Calculated properties

Crystal, Space group, System, Theory, Remark, Result
SiH2(ads) on clean Mo(110), -, "adsorbed as the whole molecule, 0.89 per square nanometre", vdW-DF2, "the same calculation in r2SCAN+rVV10 missed its lab check; at best metastable, as a reacted form is lower in r2SCAN+rVV10", adsorption energy E_ads (negative = exothermic) -3.33 eV
Pca21-phase ZrO2 doped with 12.5% Y and 6.25% Ge (cation-site basis) and containing 3.12% compensating O vacancies (O-site basis), -, "zero stress, one Zr26Y4Ge2O62 special quasirandom structure (SQS)", r2SCAN, not checked against measurements; the polar phase is strongly distorted, tr(ε∞)/3 4.78
am-InGaZnO4, -, "O atom (bonded to 1 In, 2 Ga and 1 Zn; 2.61 Å from the defect) at interstitial H (charge -1; as H on metal; nearest metals Zn at 1.7 Å, In at 1.9 Å, Zn at 2.4 Å, In at 3.1 Å and Ga at 3.5 Å)", LAK on r2SCAN geometries, "such values missed their lab check; a learned potential made the glass; usually not the lowest form at this charge; the sign means little, as η is near 1", ¹⁷O QCC (C_Q) 2.35 MHz
gas-phase reaction SiCl3(CH2CH2CH3) + cyclo[OSiH2OSiH2] → SiCl2(CH2CH2CH3)(OSiH2OSiH2Cl), -, second reactant: a molecular model of a siloxane ring of two Si; surface modeled: silica, r2SCAN-D4//ωB97X-D3(BJ), not checked against measurements, enthalpy of reaction at 298 K -157.7 kJ mol⁻¹
"Cl-covered Si(001)-2×1, strained by −3.0% in its plane", -, "reaction C (second layer) + Si (top layer) → C (top layer) + Si (second layer) (direct exchange between the top two layers; the two bonded atoms swap places directly, with no adatom or vacancy to help), 2.22 nm² cell", HSE06-D3(BJ)//r2SCAN+rVV10, not checked against measurements, Ea 3.85 eV; reverse reaction barrier measured from an intermediate 2.42 eV
Ga interstitial in a-Si2N2O, -, mean over the most stable site of each cell, r2SCAN+rVV10 on r2SCAN geometries, not checked against measurements; a learned potential made the glass; the guest binds to a flaw of the glass in some cells; inside a band, trap level Et − Ev (+3/+1) -0.06 eV
cubic MgO, No. 225, "(111)[1-10] shear loading, all other σij = 0", r2SCAN, -, volumetric strain at a shear strain of 1.4% 0.0 %; volumetric strain at a shear strain of 3.5% 0.2 %; volumetric strain at a shear strain of 7% 0.6 %; volumetric strain at a shear strain of 10.5% 1.4 %; volumetric strain at a shear strain of 14% 2.5 %
ZrSi2, Cmcm, "jump of one host Zr atom into a neighboring Zr vacancy, 3.69 Å jump with fractional vector -1, 0, 0", r2SCAN + a wind-force scattering model, this method missed its lab check; its sign is often wrong in transition metals, "wind effective valence times resistivity, K, with the current parallel to the atomic jump (negative sign for a wind force along the electron flow) -204 μΩ cm"
dissociation of adsorbed Ir(CH2CHCH2)2 into adsorbed Ir(CH2CHCH2)(CH2CCH2) and an adsorbed H atom on Si-terminated IrSi(011) (axes b < a < c), -, -, r2SCAN+rVV10//rev-vdW-DF2, the same calculation in rev-vdW-DF2 missed its lab check, "forward barrier Ea,fwd, referenced to the adsorbed reactant 0.83 eV"
the 180° domain wall on (110) in polar orthorhombic (Pca21) HfO2, -, with the tetragonal pattern kept and the polar layers in register, LDA on r2SCAN+rVV10 geometries, not checked against measurements, "γDW 389.3 mJ/m²; areal energy barrier for the whole domain wall to move by one step, oxygen not leaving its cation tetrahedron 93.0 mJ/m²"
zinc-blende AlAs, F-43m, "Au on Al's site, with the pure elements as reservoirs", HSE06, not checked against measurements, E_form (EF at midgap) 2.78 eV; equilibrium charge state for a mid-gap Fermi level -1 e; formation energy in the +1 charge state with the Fermi level at the valence band maximum 2.81 eV; formation energy in the 0 charge state with the Fermi level at the valence band maximum 3.02 eV; formation energy in the -1 charge state with the Fermi level at the valence band maximum 3.83 eV; formation energy in the -2 charge state with the Fermi level at the valence band maximum 5.19 eV
an O vacancy holding two H in amorphous In-Zn oxide (In:Zn = 1:1), -, mean over sites, HSE06, a learned potential made the glass; not checked against measurements, "reaction energy (eV/H) for vacancy filling from gaseous H2, empty q = 0, filled q = 0, Fermi level pinned at the CBM, negative = favorable 0.33 eV; reaction energy (eV/H) for vacancy filling from gaseous H2, empty q = +2, filled q = 0, Fermi level pinned at the CBM, negative = favorable 0.61 eV"
"In-Ga-Zn oxide (amorphous, 1:3:2 metal atomic ratio)", -, "Zn atom (bonded to 4 O; 3.52 Å from the defect) at an O vacancy holding two H (charge 0; as two H on metals; the missing O was bonded to 2 In and 1 Ga; nearest metals In at 1.8 Å, Ga at 1.8 Å, In at 2.3 Å, Ga at 3.1 Å and Ga at 3.2 Å)", r2SCAN, not checked against measurements; a learned potential made the glass; with the core hole its sign may differ, "Zn 1s binding energy shift in the initial-state approximation, relative to the Zn mean in the pristine film 0.30 eV; defect-induced initial-state shift in the Zn 1s binding energy of the same atom -0.12 eV"
"In-Ga-Zn oxide (amorphous, 3:1:2 metal atomic ratio)", -, "Zn atom (bonded to 4 O; 3.19 Å from the defect) at interstitial H (charge -1; as a hydroxyl; nearest metals Zn at 2.3 Å, Ga at 2.4 Å, Zn at 2.7 Å, In at 2.8 Å and Ga at 2.8 Å)", r2SCAN, "not checked against measurements; a learned potential made the glass; it may ionize in a larger cell; metals trap two of the electrons, and in HSE06 such forms are almost never as stable as charge +1; includes a lasting rearrangement of the glass; without the cell's charged background, about 0.2 eV higher per unit of positive charge; with the core hole its sign may differ", "Zn 1s binding energy shift in the initial-state approximation, relative to the Zn mean in the pristine film -0.04 eV; defect-induced initial-state shift in the Zn 1s binding energy of the same atom 0.01 eV"
"HCHO on (2×1) Si0.5Ge0.5(100) with the dimer dangling bonds saturated by hydrogen, one H per dimer atom", -, "adsorbed as the whole molecule, 0.82 per square nanometre", r2SCAN+rVV10, "one random arrangement of the alloy; at best metastable, as a reacted form is lower in r2SCAN+rVV10", "surface distortion energy 0.01 eV; distortion energy of the adsorbate, E_dist,ads 0.01 eV; adsorbate-surface interaction energy relative to the deformed fragments -0.29 eV; nonlocal dispersion component of E_ads -0.15 eV; change in zero-point energy upon adsorption 0.04 eV; maximum adsorbate vibrational wavenumber (harmonic approximation) 2933 cm-1"
surface reaction Hf(N(CH3)2)4(ads) → Hf(N(CH3)2)3(ads) + N(CH3)2(ads) on HfN(100) with mixed Hf/N termination, -, -, r2SCAN+rVV10//rev-vdW-DF2, the same calculation in rev-vdW-DF2 missed its lab check; the program warned about an electronic state, "forward barrier Ea,fwd, referenced to the adsorbed reactant 0.58 eV; transition-state energy referenced to the vapor-phase reactant -3.24 eV"
β-N4Si3, -, "Mn_Si center, lowest-energy configuration for each charge state", HSE06, not checked against measurements, "trap level Et − Ev (0/−1) 1.52 eV; shift per unit pressure of the (0/-1) defect level measured from the valence band edge, ET − EV 21 meV/GPa; pressure coefficient of EC − ε(0/-1) -7 meV/GPa"
tetragonal (P42/nmc) ZrO2 with Ti on 6.25% of the cation sites, -, "clamped to the polar phase's (001) plane at -1% biaxial strain, in its own lowest orientation, one quasi-random Zr30Ti2O64 cell", r2SCAN+rVV10, -, density 6.041 g/cm^3; effective polar phonon frequency ω_eff 218 cm-1
SiO2 layer on the (111) surface of silicon, -, O atom (bonded to 2 Si at 1.62 Å with an angle of 130°; 2.8 Å from the defect's centre; 2.4 Å into the amorphous SiO2 from the interface) at an O vacancy (charge 0; 3.8 Å into the amorphous SiO2 from the interface) in a stack, HSE06 ΔSCF, atoms' shifts narrowly missed their lab check; one small model of the interface, ΔBE(O 1s) vs. the interior mean of defect-free amorphous SiO2 -0.23 eV
"aqueous cleavage of the Si-C bond of Si(OH)3-CH2Cl (a cluster model of a low-k film, as made or after a plasma) by OH⁻", -, "with 3 extra explicit water molecules and 1 M etchant, via an associative route", LC-ωPBE-D3(BJ)/SMD//B3LYP-D4, this method missed its lab check, "ΔG‡(25 °C, largest rise from reactants or any earlier minimum) 107.9 kJ mol⁻¹; base-10 logarithm of the per-bond Eyring rate in s⁻¹ at 25 °C and an etchant concentration of 1 mol L⁻¹ -6.1"
wurtzite OZn, -, "nearest-neighbor Li_i–Mg_Zn pair, charge +1, atom: Mg with 4 O at 1.96 to 2.00 Å, part of the defect", r2SCAN, -, ground-state partial charge on magnesium from Bader analysis 1.66 e
reaction O2* → 2 O* on Ni/Si-terminated NiSi(010) (axes b < a < c), -, -, harmonic transition-state theory on rev-vdW-DF2, this method missed its lab check on barriers; it probably has a faster way to split; no saddle was found on the path, "200 °C forward rate constant, log10(k/s⁻¹) 13.0; 300 °C forward rate constant, log10(k/s⁻¹) 13.1; 400 °C forward rate constant, log10(k/s⁻¹) 13.1; log10 of the reverse reaction rate per site in s⁻¹ at unit coverages and 300 °C -21.7; log10 of the reactive sticking coefficient at 300 °C 0.0"
"Al-doped m-HfO2 (P21/c), 18.8 cat% Al, with 4.69% compensating O vacancies", -, "zero stress, one Hf26Al6O61 special quasirandom structure (SQS)", r2SCAN+rVV10, not checked against measurements, "minimum pseudocubic lattice parameter 5.063 angstrom; bpc (apc ≤ bpc ≤ cpc) 5.074 angstrom; max(apc, bpc, cpc) 5.246 angstrom"
vapor-phase conversion of Co(CH2CHCH2)(CO)3 and BH3 into CoH(CO)3 and BH2CH2CHCH2 by exchange of ligands, -, -, PW6B95-D3(BJ)//ωB97X-D3(BJ), not checked against measurements, singlet TS enthalpy at 298 K with respect to the isolated reactants (step 1 of 2) 38.9 kJ mol⁻¹